DFT results

HSE06 run on 4H-silicon carbide (space group P63mc), point defect Si_{i}, 4H polytype, charge +3, spin 1/2, about C3v symmetry, nucleus: C with 4 Si at 1.81 to 1.90 Å, 3.64 Å from the atom with the most spin, mean of 3 alike (remark: this charge is never the stable one) finished: ¹³C hyperfine tensor eigenvalue with the smallest absolute value = 3.50 MHz, intermediate-magnitude principal value of the ¹³C hyperfine tensor = 3.66 MHz, largest-magnitude principal value of the ¹³C hyperfine tensor = 4.90 MHz, core spin-polarisation contribution to the ¹³C Fermi contact term = -0.25 MHz